First-principles data

compound & space group & system & theory & calculated direct band gap [eV] \\
\hline
GaIn2ScO6 & R3 & +1.5% biaxial strain in the (0001) plane & r²SCAN & 3.048 \\